DFT-LDA gives an iridium-on-tungsten substitution in wolframite-type magnesium wolframate (1 in 8) a calculated gap between filled and empty levels of 0.420 eV.